Calculated properties

Zr2Nb4FeAs2 (Amm2) | PBEsol | volume per atom 17 Å^3/atom
CuSnO2 (C2/m) | rMS-RPBEl | total magnetic moment per atom 0.0 μ_B/atom
CrSO4 (C2/c) | vdW-DF-cx | calculated energy gap 1.6 eV
Ti6AlGa2N3 (C2/m) | PBEsol | N(E) within ~0.4 eV of E_F 0.458 states/eV per atom | Hill shear modulus 105.7 GPa | VRH Young's modulus 261.2 GPa | VRH Poisson's ratio 0.236 | polycrystalline longitudinal elastic wave velocity v_l 7.549 km/s | polycrystalline transverse sound velocity 4.438 km/s
Ba2Si3O8 (dibarium trisilicate) (P2_1), +0.75% biaxial strain in the (001) plane | PBEsol | softest optical mode frequency at q = 0 (negative if unstable) 44.54 cm^-1 | ε_∞ (isotropic average) 2.862 | directionally averaged long-wavelength refractive index 1.692 [expt.: unstrained Ba2Si3O8 (P21/c): refractive index 1.645 (at 589 nm, greatest principal value)]
Ca4ZnCu5Sn2 (Amm2) | PET-OMAD-S (machine-learned potential) | Hill shear modulus 33.39 GPa | VRH Young's modulus 85.42 GPa | VRH Poisson's ratio 0.279 | polycrystalline longitudinal elastic wave velocity v_l 4.359 km/s | polycrystalline transverse sound velocity 2.413 km/s | Debye temperature (elastic) 300.8 K
Mn3Sn (P6_3/mmc), +1.2% shear strain between [0001] and [1-100] | PET-OMat-S (machine-learned potential) | strain energy 0.458 meV per atom | shear stress component 0.947 GPa
VW3N5 (Cm) | TM | N(E) within ~0.2 eV of E_F 0.463 states/eV per atom
Rb3ClBr2 (P-3m1) | r2SCAN-L | formation enthalpy -2.1 eV/atom
Y5Ti3N8 (R-3m) | HSE06 | N(E) within ~0.4 eV of E_F 0.221 states/eV per atom
Pb3Nb2HfO9 (P-3m1) | r2SCAN+rVV10 | volume per atom 14 Å^3/atom
HfZrTiNi4As3P (Pm), +2% biaxial strain in the (001) plane | r²SCAN | calculated energy gap 0.0 eV